First-principles data

r2SCAN predicts that Cs2ZnTiO4 in I-4 has a ρ of 4.89 g/cc, a signed distance to the hull of all other phases (positive above) of 5 meV atom⁻¹ and an atomization energy per atom of 4.73 eV per atom.
In experiments on Cr2MgO4 (Fd-3m), the bulk modulus is 189 GPa (spinel). r²SCAN, Reuss's bound at 300 K gives spinel Cr2MgO4 a bulk modulus in the Reuss approximation at T = 300 K from the r2SCAN meta-GGA of 182.0 GPa.
r²SCAN+rVV10 gives tetragonal ordered CsIn0.5Ga0.5Te2 in I-42m a shear modulus μ of 12 GPa and an E of 29 GPa.
r2SCAN predicts that tetragonal AsCu2Ga3S2Se2 in I-4m2 has an ion-clamped dielectric constant (r²SCAN) of 9.59.
r²SCAN+D4 gives WSeS in P-3m1 a shear modulus μ of 38 GPa and an E of 93 GPa.
r²SCAN+rVV10 predicts that the (103) face of monoclinic S8SeTa3 in P21/m has a work function φ of 5.2 eV.
Boltzmann equation in PET-OMat, on a structure that the potential relaxed and DFT didn't, with Pt's mass set to 106.4 predicts that orthorhombic CuO2Pt in Pmna (temperature: 300, mass of: Pt, mass: 106.4) (remark: without scattering by spins) has a lattice thermal conductivity along the b axis at 300 K from the Boltzmann transport equation using a machine-learning potential with the atomic mass of one element changed of 20.69 W/mK and a lattice thermal conductivity along the c axis at 300 K (BTE, machine-learning potential) with the atomic mass of one element changed of 24.97 W/mK.
r²SCAN+rVV10 gives orthorhombic AsCdGaS in Pmn21 a shear modulus μ of 29 GPa and an E of 75 GPa.
r²SCAN+rVV10 predicts that monoclinic Ba3LaN8Ti2Zr2 in C2/m has an average volume per atom of 16 Å³/atom.
an independent-particle absorption spectrum (r²SCAN+U) gives orthorhombic Ba2CuO3 in Cmcm a theoretical maximum solar cell efficiency for a film 100 nm thick of 16.0 %.
HSE06 with independent particles predicts that ZnAl2Te4 in P-42c has an electronic contribution to the relative permittivity from HSE06 bands at the independent-particle level of 6.93 and an α at 193 nm based on the HSE06 electronic structure of 154.88 per μm.
r2SCAN gives the (0001) surface of Cs2PbF6 in P-3m1 a γ_surf of 0.1 J/m^2.
r²SCAN+rVV10 gives monoclinic GaHg2ITe3 in Cm a net magnetization of 0.0 Bohr magnetons per atom.
r2SCAN predicts that monoclinic AsBa2La2NaS4 in C2/m has a shear modulus μ of 27 GPa and an E of 67 GPa.
r2SCAN predicts that VW4Mo4 in Fmmm has a shear modulus μ of 137 GPa and an E of 354 GPa.
r2SCAN gives rhombohedral Bi3Hf3PbTa in R3 a ρ of 13.90 g/cc, a signed distance to the hull of all other phases (positive above) of 162 meV atom⁻¹, an atomization energy per atom of 4.62 eV per atom and a DOS at E_F of 0.37 per eV per atom.